r2SCAN with HSE06's shift run on glassy SbTeSe (atomic ratio Sb:Te:Se = 56:29:15) (remark: a learned potential made the glass; this method failed a lab check: Tauc gap, between like materials) finished: computed optical gap E_opt from Tauc extrapolation = 0.615 eV
r2SCAN+U with HSE06's shift run on amorphous Al90La10 oxide (remark: a learned potential made the glass) finished: computed optical gap E_opt from Tauc extrapolation = 5.943 eV, n at 633 nm = 1.728